First-principles data

GGA-PBEsol gives KLiGeF6 (space group P312) (remark: without LO-TO splitting) a highest-frequency Γ mode without LO–TO splitting of 586 1/cm.
GGA-PBEsol predicts that GaAl5N5P (space group P3m1) (+1% biaxial strain in the (0001) plane) has a mean atomic volume of 12.0 A^3/atom.